aqueous [Ru(C2H5O7P2)(OH)(H2O)3]⁻, octahedral, doublet, ligand bound by 2 phosphoryl O, protonated at alcohol O and phosphoryl O; ligand, in any protonation state: 1-hydroxyethane-1,1-diphosphonate | ωB97M-V/SMD//B3LYP-D4 with no outer waters | lowest Wiberg bond order from Ru to the ligand's phosphoryl O: 0.33 | highest Wiberg bond order from Ru to the ligand's phosphoryl O: 0.48 | Wiberg bond index (WBI) between Ru and the hydroxo ligand: 0.69 | min. Ru–O(aqua) Wiberg bond order (WBO): 0.30 | largest Wiberg index between ruthenium and any aqua ligand: 0.34